According to PBEsol, orthorhombic vanadium hafnium molybdenum carbide VHf2MoC4 in Pmmm has a density of states N(E) averaged over approximately E_F ± 0.2 eV of 0.429 states/eV per atom, a Voigt–Reuss–Hill shear modulus of 194.4 GPa, an aggregate Young's modulus Y (VRH) of 474.3 GPa, a ν_H of 0.220, a polycrystalline longitudinal sound velocity of 7.151 km s⁻¹ and an aggregate shear-wave velocity V_S of 4.285 km s⁻¹. According to OFR2, cubic Mg-Zr-Ru compound MgZrRu4 in F-43m (+2% biaxial strain in the (001) plane) has a density of states N(E) averaged over approximately E_F ± 0.2 eV of 1.117 states/eV per atom, a strain energy of 5.070 meV per atom and a mean in-plane normal stress in the tension-positive convention of 2.821 GPa. At the r²SCAN level, hexagonal ordered BaZnSi0.5Ge0.5 in P-6m2 (on the lattice of Ba2Zn2SiSn) shows a density of states N(E) averaged over approximately E_F ± 0.2 eV of 0.179 states/eV per atom. At the rSCAN level, trigonal ruthenium arsenide Ru3As2 in P-3m1 (on the lattice of Ru3P2) shows a density of states N(E) averaged over approximately E_F ± 0.2 eV of 0.466 states/eV per atom. According to PBEsol, orthorhombic Ta-Pd compound TaPd2 in Immm (-0.75% biaxial strain in the (100) plane) has a density of states N(E) averaged over approximately E_F ± 0.2 eV of 0.577 states/eV per atom, a mean Fermi velocity ⟨v_F⟩ of 5.202 10⁵ m/s, a strain energy of 1.859 meV per atom and a mean in-plane normal stress in the tension-positive convention of -2.572 GPa. At the HISS level, rock salt TiC (-1% uniaxial strain along [111]) shows a density of states N(E) averaged over approximately E_F ± 0.2 eV of 0.083 states/eV per atom, a strain energy of 1.607 meV per atom and a longitudinal stress in uniaxial tension (+) or compression (−) of -5.368 GPa. At the HSE06 level, tetragonal Zn-Ni-In compound ZnNi2In in P4/mmm shows a density of states N(E) averaged over approximately E_F ± 0.2 eV of 0.451 states/eV per atom, a mean Fermi velocity ⟨v_F⟩ of 6.033 10⁵ m/s, a Voigt–Reuss–Hill shear modulus of 35.40 GPa, an aggregate Young's modulus Y (VRH) of 97.88 GPa, a ν_H of 0.382 and a polycrystalline longitudinal sound velocity of 4.517 km s⁻¹. At the r²SCAN+D3(BJ) level, trigonal PdPtTe3S in P3m1 shows a density of states N(E) averaged over approximately E_F ± 0.2 eV of 0.456 states/eV per atom, a Voigt–Reuss–Hill shear modulus of 30.71 GPa, an aggregate Young's modulus Y (VRH) of 79.09 GPa, a single-crystal elastic constant C11 of 146.9 GPa, a single-crystal elastic constant C12 of 55.30 GPa and a single-crystal elastic constant C13 of 38.11 GPa. According to r²SCAN+rVV10+SOC, tetragonal Nb-Sn compound NbSn2 in I4/mmm has a density of states N(E) averaged over approximately E_F ± 0.2 eV of 0.355 states/eV per atom and a mean Fermi velocity ⟨v_F⟩ of 6.271 10⁵ m/s. According to GFN1-xTB (tight binding), 1T-TiS2 (+1% uniaxial strain along [11-20]) (remark: doubtful: it relaxed to a cell whose proportions differ from the given one's by over 8%) has a density of states N(E) averaged over approximately E_F ± 0.2 eV of 1.705 states/eV per atom, a mean Fermi velocity ⟨v_F⟩ of 0.490 10⁵ m/s, a strain energy of 0.673 meV per atom and a longitudinal stress in uniaxial tension (+) or compression (−) of 0.941 GPa. At the HSE06 level, FeRh2In in Fm-3m shows a density of states N(E) averaged over approximately E_F ± 0.2 eV of 0.180 states/eV per atom, a spin polarization near the Fermi level of 97.83 % and a maximum spin magnetic moment on a single atom of 3.727 Bohr magnetons. At the PBEsol level, tetragonal barium scandium antimonide BaScSb in P4/nmm shows a density of states N(E) averaged over approximately E_F ± 0.2 eV of 1.483 states/eV per atom, a Voigt–Reuss–Hill shear modulus of 12.21 GPa, an aggregate Young's modulus Y (VRH) of 31.50 GPa, a single-crystal elastic constant C11 of 56.98 GPa, a single-crystal elastic constant C12 of 30.12 GPa and a single-crystal elastic constant C13 of 17.52 GPa. At the HSE06 level, tetragonal Ti-Co-Al compound TiCoAl5 in P4/mmm shows a density of states N(E) averaged over approximately E_F ± 0.2 eV of 0.263 states/eV per atom, a Voigt–Reuss–Hill shear modulus of 80.05 GPa, an aggregate Young's modulus Y (VRH) of 197.8 GPa, a single-crystal elastic constant C11 of 255.2 GPa, a single-crystal elastic constant C12 of 50.97 GPa and a single-crystal elastic constant C13 of 63.28 GPa. According to r²SCAN, tetragonal Nb-V-W compound NbVW in P4/nmm has a density of states N(E) averaged over approximately E_F ± 0.2 eV of 1.075 states/eV per atom, a direction-averaged Drude plasma frequency of 6.334 eV, a ħω_p,ab of 7.115 eV, a Drude plasma energy ħω_p along the c axis of 4.369 eV, a mean ρ_0 × λ over crystal directions of 6.367 10⁻¹⁶ Ω m² and an in-plane ρ_0 × λ (⊥ c) of 5.087 10⁻¹⁶ Ω m². At the PBEsol level, hexagonal Y-Ni-Cu compound YNi3Cu2 in P6/mmm (+0.75% biaxial strain in the (0001) plane) shows a density of states N(E) averaged over approximately E_F ± 0.2 eV of 0.699 states/eV per atom, a strain energy of 1.313 meV per atom and a mean in-plane normal stress in the tension-positive convention of 2.064 GPa. At the PBEsol level, trigonal Pt-Au compound Pt3Au2 in P-3m1 (+1% biaxial strain in the (11-20) plane) shows a density of states N(E) averaged over approximately E_F ± 0.2 eV of 0.957 states/eV per atom, a strain energy of 3.096 meV per atom and a mean in-plane normal stress in the tension-positive convention of 3.196 GPa.